DFT results

Within r2SCAN+rVV10, GeSc2Te4 (R3m) is found to have an a of 4.089 Å and a lattice parameter c of 42.66 Å.

Within PBEsol, a (010) slab of hafnium ruthenium silicide (HfRuSi) (Pnma) (6.1 Å slab) is found to have a work function of 4.49 eV.

the Cr-Ir compound CrIr₃ (Pmmn) was studied in OFR2 (remark: doubtful: it includes the strain energy of another functional's geometry), where its ΔE_f equals -0.18 eV per atom.

Within r2SCAN, a (112̄0) slab of Zr-Pd-Ag compound ZrPdAg (P6₃/mmc) (9.4 Å slab) is found to have a surface formation energy of 1.47 J/m².